HSE06 hybrid DFT gives BaZrAs2 in P63/mmc, No. 194 a theoretical bandgap energy of 0.00 eV.
r2SCAN meta-GGA gives GdCuMnGe2 in I-4m2 (-3.6% biaxial strain in the (100) plane, other dimensions held) a theoretical bandgap energy of 0.00 eV.